First-principles data

We ran r²SCAN with HSE06 band edges on a native indium interstitial in Ba2In2O5 [Ima2] (under the most favorable growth conditions for the defect) (remark: further charges may be stable) and found that its formation energy at the VBM for charge state +3 is -2.74 eV and its formation energy at the VBM for charge state +1 is 0.67 eV.
When interstitial Ba in Ba3Zr2O7 [I4/mmm] (in the growth that favours it most) is calculated with r²SCAN with HSE06 band edges (remark: further charges may be stable), the formation energy at the VBM for charge state +2 is -4.04 eV.
We ran r²SCAN with HSE06 band edges on a tungsten antisite on the calcium site in double perovskite Ca3WO6 (Wyck. 2a, frac. coords. 0 0 0, most defect-favoring growth limit) and found that its formation energy at the VBM for charge state +4 is -12.51 eV, its formation energy at the VBM for charge state +3 is -9.13 eV, its formation energy at the VBM for charge state +2 is -5.48 eV, its formation energy at the VBM for charge state +1 is -1.75 eV, its formation energy at the VBM for charge state 0 is 2.52 eV and its formation energy at the VBM for charge state -1 is 6.91 eV.
We ran r²SCAN with HSE06 band edges on manganese on the tin site in La2SnS5 [Pbam] (under the most favorable growth conditions for the defect) (remark: further charges may be stable) and found that its formation energy at the VBM for charge state -1 is 1.24 eV.
We ran r²SCAN with HSE06 band edges on dysprosium on the hafnium site in HfTiO4 [I41/a] (under the most favorable growth conditions for the defect) and found that its formation energy at the VBM for charge state -1 is 2.35 eV.
We ran r²SCAN with HSE06 band edges on silicon on the nitrogen site in Ta3N5 [Cmcm] (8f position, fractional coordinates 0, 0.31, 0.07, with the compound's decomposition products as reservoirs) and found that its formation energy at the VBM for charge state +3 is -0.61 eV.
We ran r²SCAN with HSE06 band edges on lead on the bismuth site in BaBi2B4O10 [P21/c] (4e site at (0.27, 0.65, 0.63), most favorable growth conditions for the defect) and found that its formation energy at the VBM for charge state +1 is -0.05 eV.
When Ho on La's site in LaSeF [P63/mmc] (in the growth that favours it most) is calculated with r²SCAN with HSE06 band edges, the formation energy at the VBM for charge state 0 is 0.49 eV.